Calculated properties

compound & functional & energy of CH4's fragments side by side in RPBE [eV] \\
\hline
C15 LaPt2(100) slab & RPBE & 0.29 \\